First-principles data

[DFT (LDA)] manganese nitride Mn6N in C2/m, neutral Mn-on-N antisite, 28-atom cell, Mn-rich (remark: doubtful: it includes the strain energy of another functional's geometry): defect formation energy = 2.00 eV
[r2SCAN+SOC] yttrium scandium aluminum nitride YSc3Al2N6 in C2/m, neutral Al-on-Sc antisite (site 2 of 2), 36-atom cell, from the pure elements (remark: doubtful: it includes the strain energy of another functional's geometry): defect formation energy = 2.16 eV
[PET-OMat-S (machine-learned potential)] Pb2Cd6Se5Te3 in P1, neutral Se vacancy (site 2 of 5), 32-atom cell, from the pure elements: defect formation energy = 2.34 eV
[TM] Ba3LaS4 in P2/c, neutral Ba vacancy (site 2 of 3), 32-atom cell, from the pure elements (remark: doubtful: it includes the strain energy of another functional's geometry): defect formation energy = 2.58 eV
[GAM] intermetallic Y6NiSn2 in P-62m, neutral Y monovacancy (14-fold site), 27-atom cell, from the pure elements (remark: doubtful: it includes the strain energy of another functional's geometry): defect formation energy = 2.72 eV
[MS-PBEl] intermetallic IrCuAl2 in Fm-3m, neutral Cu-on-Al antisite, 32-atom cell, from the pure elements (remark: doubtful: it includes the strain energy of another functional's geometry): defect formation energy = 1.03 eV
[vdW-DF2] As1 Ba2 Ga1 O1 in P-1, neutral As monovacancy, 30-atom cell, from the pure elements (remark: doubtful: it includes the strain energy of another functional's geometry): defect formation energy = 2.80 eV
[TPSS] SnGe5 in P21, neutral Ge vacancy (site 4 of 5), 24-atom cell, Sn-rich (remark: doubtful: it includes the strain energy of another functional's geometry): defect formation energy = 1.82 eV
[r2SCAN+D4] barium lanthanum telluride BaLaTe2 in P4/mmm, neutral Ba-on-La antisite, 32-atom cell, from the pure elements: defect formation energy = -0.75 eV
[PET-OMAD-S (machine-learned potential)] intermetallic TiNbMo14 in Cmmm, neutral Nb-on-Mo antisite (site 3 of 6), 32-atom cell, from the pure elements: defect formation energy = 0.08 eV
[DFT-HSE06] InGa2Al4P7 in Imm2, neutral In-on-P antisite (site 7 of 7), 28-atom cell, from the pure elements (remark: doubtful: it includes the strain energy of another functional's geometry): defect formation energy = 2.98 eV
[DFT-r2SCAN] ordered Al0.75Ga0.25N in P3m1, neutral N monovacancy (site 4 of 4), 32-atom cell, from the pure elements: defect formation energy = 6.54 eV
[DFT (LDA)] indium gallium antimonide In6GaSb7 in P1, neutral Sb-on-In antisite (site 6 of 6), 28-atom cell, from the pure elements (remark: doubtful: it includes the strain energy of another functional's geometry): defect formation energy = 1.36 eV
[r2SCAN+rVV10] SnGeSi14 in Cm, neutral Cu interstitial, 48-atom cell, from the pure elements (remark: doubtful: it includes the strain energy of another functional's geometry): defect formation energy = 1.53 eV
[DFT-r2SCAN] intermetallic Sc12TiAl3 in P4/mmm, neutral Al monovacancy (site 1 of 2), 32-atom cell, from the pure elements: defect formation energy = 3.72 eV
[SevenNet-0+D3(BJ) (machine-learned potential)] Cs2SbOF5 in I4mm, neutral F vacancy (3-fold site), 36-atom cell, from the pure elements: defect formation energy = 3.99 eV
[DFT-HSE06] intermetallic SrAuBi in F-43m, neutral Au monovacancy, 24-atom cell, from the pure elements (remark: doubtful: it includes the strain energy of another functional's geometry): defect formation energy = 0.26 eV
[MACE-MPA-0 (machine-learned potential)] intermetallic Nb13Rh3 in Amm2, neutral Rh-on-Nb antisite (site 1 of 7), 32-atom cell, Nb-rich: defect formation energy = 0.55 eV
[DFT-PBEsol] ZrIrIn5 in P4/mmm, neutral Ir vacancy, 28-atom cell, from the pure elements: defect formation energy = 0.96 eV
[DFT-PBEsol] vanadium molybdenum silicide V2MoSi in Ama2, neutral Si monovacancy, 32-atom cell, from the pure elements: defect formation energy = 5.52 eV
[DFT-r2SCAN] intermetallic NbW2Mo5 in I4/mmm, neutral Mo monovacancy (next to 2 Mo, 2 Nb and 4 W), 32-atom cell, from the pure elements: defect formation energy = 3.63 eV
[PET-MAD-S 1.6 (machine-learned potential)] Ca5 F2 N4 Nb1 in Amm2, neutral Ca monovacancy (4-fold site), 36-atom cell, from the pure elements: defect formation energy = 0.35 eV
[r2SCAN+D3(BJ)] ordered Hf0.5Zr0.25Ti0.25Se2 in P3m1, neutral Se monovacancy (site 8 of 8), 36-atom cell, from the pure elements: defect formation energy = 3.52 eV
[DFT-r2SCAN] lanthanum oxide La2O in P4/mmm, neutral O monovacancy, 24-atom cell, La-rich: defect formation energy = 0.64 eV